DFT results

CH3-terminated a-SiO₂ (a proxy for SiOCH, with Si-CH₃ and OH coverages of 2.8 and 1.4 nm⁻², respectively) holding the species formed in O-H* + MoCl₅ → O-MoCl₄* + HCl, reaction MoCl4* + H2 → MoHCl3* + HCl, supercell area of 1.45 nm² by rev-vdW-DF2//r2SCAN+rVV10 (remark: not checked against measurements; one patch of a glass that a learned potential made; the reference surface relaxed to a lower form; the slab may have a lower form) => energy of the separated products relative to the separated reactants 0.87 eV